Computed values

According to DFT-PBEsol, TiO2:Zn,F (α-PbO2 structure, 1 Zn_Ti and 2 F_O per cell of 16 f.u.) (most stable of the configurations tested, unstressed) (remark: the same calculation in r2SCAN+rVV10 missed its lab check; these methods wrongly put other TiO2 phases below rutile; the α-PbO2-type cell's phonons weren't tested) has an energy relative to the rutile phase of -8.5 meV per formula unit.

According to HSE06 on r2SCAN+rVV10 geometries, anatase TiO2:V,N (1 V replacing Ti, 1 N replacing O, 16-formula-unit cell) (most stable of the configurations tested, unstressed) (remark: the same calculation in r2SCAN+rVV10 missed its lab check; these methods wrongly put other TiO2 phases below rutile) has an energy relative to the rutile phase of -86.3 meV per formula unit.

According to r2SCAN+rVV10, anatase TiO2 with 1 Pb for Ti and 2 interstitial H in 16 formula units (lowest arrangement found, stress-free) (remark: this method missed its lab check; the rutile cell can't hold a distortion that may lower it; these methods wrongly put other TiO2 phases below rutile) has an energy relative to the rutile phase of -18.7 meV per formula unit.

At the DFT-PBEsol level, α-PbO2-type TiO2 with 2 Zn for Ti and 4 Ta for Ti in 12 formula units (lowest arrangement found, stress-free) (remark: the same calculation in r2SCAN+rVV10 missed its lab check; these methods wrongly put other TiO2 phases below rutile; the α-PbO2-type cell's phonons weren't tested) shows an energy relative to the rutile phase of -14.4 meV per formula unit.

At the HSE06 on r2SCAN+rVV10 geometries level, (Zn, Sb) co-doped TiO2 in the α-PbO2 structure (4 Zn and 8 Sb on Ti sites per 12 f.u.) (most stable of the configurations tested, unstressed) (remark: the same calculation in r2SCAN+rVV10 missed its lab check; these methods wrongly put other TiO2 phases below rutile; the α-PbO2-type cell's phonons weren't tested) shows an energy relative to the rutile phase of 172.7 meV per formula unit.

According to HSE06 on r2SCAN+rVV10 geometries, (Y, Sb) co-doped TiO2 in the α-PbO2 structure (1 Y and 1 Sb on Ti sites per 16 f.u.) (most stable of the configurations tested, unstressed) (remark: the same calculation in r2SCAN+rVV10 missed its lab check; the rutile cell can't hold a distortion that may lower it; these methods wrongly put other TiO2 phases below rutile; the α-PbO2-type cell's phonons weren't tested) has an energy relative to the rutile phase of -28.8 meV per formula unit.

At the DFT-PBEsol level, anatase TiO2 with 1 Bi for Ti and 1 F for O in 16 formula units (lowest arrangement found, stress-free) (remark: the same calculation in r2SCAN+rVV10 missed its lab check; the rutile cell can't hold a distortion that may lower it; these methods wrongly put other TiO2 phases below rutile) shows an energy relative to the rutile phase of -59.4 meV per formula unit.

According to DFT (LDA), TiO2:In,F (α-PbO2 structure, 1 In_Ti and 1 F_O per cell of 16 f.u.) (most stable of the configurations tested, unstressed) (remark: the same calculation in r2SCAN+rVV10 missed its lab check; these methods wrongly put other TiO2 phases below rutile; the α-PbO2-type cell's phonons weren't tested) has an energy relative to the rutile phase of -24.0 meV per formula unit.